Simulation summary

compound	space group	theory	maximum on-site magnetic moment [μ_B]	J_s [T]	abs((N_↑ − N_↓)/(N_↑ + N_↓)) at E_F [%]	E(lowest non-FM order) − E(FM) [meV per magnetic atom]
MgMnN2	I-42d	r2SCAN	2.36	0.00	0.0	-10.1